Computed values

We ran HSE on AgZnSH (space group R-3m) and found that its ΔHf is -0.17 eV per atom.

When CoPtSe4 (space group P2/m) is calculated with LDA (remark: doubtful: it includes the strain energy of another functional's geometry), the ΔHf is -0.39 eV per atom.